Simulation summary

WTi3Si4 (Pmm2) | GGA-PBE | d_max from Ti to its first coordination shell 2.992 Å
Al8MoTi3 (#44), +1.5% biaxial strain in the (001) plane | GGA-PBEsol | d_max from Ti to its first coordination shell 3.016 Å | strain along the (001) plane normal -1.163 %
MoTi3N2 (#44) | r²SCAN | d_max from Ti to its first coordination shell 2.091 Å
WTiO5 (#6), -2% biaxial strain in the (001) plane | r²SCAN | d_max from Ti to its first coordination shell 2.228 Å | strain along the (001) plane normal 1.710 %
TiHfO4 (#13), -0.5% uniaxial strain along [001] | GGA-PBE | d_max from Ti to its first coordination shell 2.099 Å | mean ε_trans 0.139 %
MoTi (#65), +2% uniaxial strain along [001] | LDA | d_max from Ti to its first coordination shell 3.129 Å | mean ε_trans -0.722 %
TiNbGe2 (Cmmm), at 7.5 GPa | r²SCAN | d_max from Ti to its first coordination shell 2.560 Å | ΔV/V0 -4.829 %
TiSi2O6 (#5), +2% uniaxial strain along [010] | r²SCAN | d_max from Ti to its first coordination shell 1.809 Å | mean ε_trans -0.012 %
TiHfSi2 (#31), -1.5% biaxial strain in the (001) plane | GGA-PBE | d_max from Ti to its first coordination shell 2.781 Å | strain along the (001) plane normal 0.813 %
TiWO4 (#65), +2% uniaxial strain along [010] | GGA-PBEsol | d_max from Ti to its first coordination shell 2.037 Å | mean ε_trans -0.338 %
Ti3NbSi2Ge2 (#47), +2% uniaxial strain along [001] | r²SCAN | d_max from Ti to its first coordination shell 2.989 Å | mean ε_trans -0.832 %
Pb3Ti2SnO9 (Pm), +1.5% biaxial strain in the (001) plane | r²SCAN | d_max from Ti to its first coordination shell 2.281 Å | strain along the (001) plane normal -1.018 %
WTi (#65), +1.2% uniaxial strain along [001] | GGA-PBE | d_max from Ti to its first coordination shell 2.766 Å | mean ε_trans -0.367 %
TiSi3O8 (#12), +2.25% biaxial strain in the (010) plane | GGA-PBE | d_max from Ti to its first coordination shell 2.037 Å | strain along the (010) plane normal -1.214 %
ZrTi3Si8 (C222), +0.5% biaxial strain in the (001) plane | GGA-PBE | d_max from Ti to its first coordination shell 2.868 Å | strain along the (001) plane normal -0.167 %
Sn2Mn5Ti (#38), +3% biaxial strain in the (100) plane | GGA-PBE (remark: doubtful) | d_max from Ti to its first coordination shell 3.132 Å | strain along the (100) plane normal -1.720 %
TiW2HfO8 (#35), -1.5% biaxial strain in the (001) plane | GGA-PBE | d_max from Ti to its first coordination shell 2.124 Å | strain along the (001) plane normal 1.754 %
TiGeO4 (Cmmm), +0.8% biaxial strain in the (001) plane | GGA-PBE | d_max from Ti to its first coordination shell 2.034 Å | strain along the (001) plane normal -0.446 %
Ti2PbBaO6 (#38) | GGA-PBEsol | d_max from Ti to its first coordination shell 2.158 Å
MoNbTiSi6 (#3), +2.25% biaxial strain in the (001) plane | r²SCAN | d_max from Ti to its first coordination shell 2.866 Å | strain along the (001) plane normal -0.852 %
TiO2 (#62), +1% biaxial strain in the (010) plane | GGA-PBE | d_max from Ti to its first coordination shell 2.016 Å | strain along the (010) plane normal -0.782 %
orthorhombic CaTiO3 (Pnma), +2% biaxial strain in the (001) plane | r²SCAN | d_max from Ti to its first coordination shell 1.988 Å | strain along the (001) plane normal -1.534 %
Ti2HfN3 (#71), +2.4% uniaxial strain along [100] | GGA-PBE | d_max from Ti to its first coordination shell 2.230 Å | mean ε_trans -0.553 %
VTiW2O8 (#47), -3% biaxial strain in the (001) plane | GGA-PBE (remark: doubtful) | d_max from Ti to its first coordination shell 2.006 Å | strain along the (001) plane normal 1.111 %